Q: What does RPBE//rev-vdW-DF2 give for the reaction Mo(N(CH3)2)* → Mo(CH3NCH2)* + H* on Mo(321)?
A: The activation barrier from the adsorbed reactant is 0.55 eV.

Task: estimate the RPBE//rev-vdW-DF2 result for *CH₃CNC → *CH₂CNC + *H over Rh(111).
Answer: activation barrier from the adsorbed reactant 0.91 eV

Task: estimate the optB88-vdW//rev-vdW-DF2 result for the dissociation of adsorbed Al(CH₃)₃ into adsorbed Al(CH₃)₂ and CH₃ on Al-terminated θ-CuAl₂(001) with 2.2 preadsorbed acetylacetonate ligands per nm² (1.83 nm² cell, acac: acetylacetonate) (remark: the same calculation in rev-vdW-DF2 missed its lab check on clean surfaces' barriers; the layer has a lower arrangement that the search missed; the layer rearranges into a higher form than its reference, and a lower one may exist; the barrier may be too low, as DFT didn't follow the whole path; getting through the layer probably has a higher barrier).
Answer: activation barrier from the adsorbed reactant 1.11 eV and energy of the transition state relative to the gas-phase reactant 0.49 eV

Q: What does RPBE//rev-vdW-DF2 give for the reaction Ti(NH3)I* → Ti(NH2)I* + H* on N/Ti-terminated TiN(100)?
A: The activation barrier from the adsorbed reactant is 0.70 eV.

Task: estimate the r2SCAN+rVV10//rev-vdW-DF2 result for the reaction CH3CH(CH)NC(CH3)NCH(CH3)CH3* → CH3CH(CH3)NC(CH3)N* + CH3CHCH* on Al/Co-terminated CoAl(110) (remark: the same calculation in rev-vdW-DF2 missed its lab check; the program warned about an electronic state; the slab's lower magnetic state isn't used).
Answer: activation barrier from the adsorbed reactant 0.90 eV

Q: What does rev-vdW-DF2 give for SiHCH₃ dissociation into CH₃ and SiH on the Si-terminated (011) surface of PtSi (lattice axes b < a < c) (remark: this method missed its lab check; a stray imaginary mode, so a lower structure may lie near)?
A: The activation barrier from the adsorbed reactant is 1.02 eV.

Task: estimate the r2SCAN+rVV10//rev-vdW-DF2 result for the reaction Ru(acac)2(CO)2* → Ru(CH3C(O)CC(CH3)O)(acac)(CO)2* + H* on Ru/Si-terminated CsCl-type RuSi(110) (acac: acetylacetonate) (remark: the same calculation in rev-vdW-DF2 missed its lab check).
Answer: activation barrier from the adsorbed reactant 0.94 eV and energy of the transition state relative to the gas-phase reactant -0.26 eV

Task: estimate the r2SCAN+rVV10//rev-vdW-DF2 result for dissociation of adsorbed Al(C₂H₅)I into Al(C₂H₅)* and I* on Al-terminated Al₃Ti(110) (remark: the same calculation in rev-vdW-DF2 missed its lab check; the top lies below the separated reactants or products).
Answer: activation barrier from the adsorbed reactant 0.06 eV

Q: What does RPBE//rev-vdW-DF2 give for the reaction SiN(CH3)2* → N(CH3)2* + Si* on Si-terminated ZrSi2(021) (axes c < a < b)?
A: The activation barrier from the adsorbed reactant is 1.19 eV.

Q: What does RPBE//rev-vdW-DF2 give for the reaction Si2* → 2 Si* on Si-terminated Mo3Si(110)?
A: The activation barrier from the adsorbed reactant is 0.45 eV.

Task: estimate the RPBE//rev-vdW-DF2 result for Ta–ligand bond scission (Ta(HN(CH₃)₂)(NH₂)* → Ta(NH₂)* + HN(CH₃)₂*) on the N termination of ε-TaN(101̄1) (remark: the barrier may be too low, as DFT didn't follow the whole path).
Answer: activation barrier from the adsorbed reactant 1.21 eV

Q: What does RPBE//rev-vdW-DF2 give for CoH(PF₃)₃(ads) → CoH(PF₃)₂(ads) + PF₃(ads) on mixed-terminated (Co/Si) CoSi(100)?
A: The activation barrier from the adsorbed reactant is 0.35 eV.

Task: estimate the optB88-vdW//rev-vdW-DF2 result for *CH₃CHOH → *CH₃CHO + *H over Cu(111) (remark: the same calculation in rev-vdW-DF2 missed its lab check).
Answer: activation barrier from the adsorbed reactant 0.69 eV

Task: estimate the RPBE//rev-vdW-DF2 result for the reaction SiF2I* → SiFI* + F* on Ni/Si-terminated NiSi(010) (axes b < a < c).
Answer: activation barrier from the adsorbed reactant 0.54 eV

Task: estimate the rev-vdW-DF2 result for the reaction CH₃CH₂CH(a) → CH₃CH₂C(a) + H(a) on Al-terminated γ-TiAl(110) (remark: this method missed its lab check).
Answer: activation barrier from the adsorbed reactant 0.43 eV

Q: What does RPBE//rev-vdW-DF2 give for Al(CH₃)₂Cl(ads) → Al(CH₃)Cl(ads) + CH₃(ads) on mixed-terminated (Al/Rh) RhAl(110)?
A: The activation barrier from the adsorbed reactant is 0.02 eV and the energy of the transition state relative to the gas-phase reactant is -0.54 eV.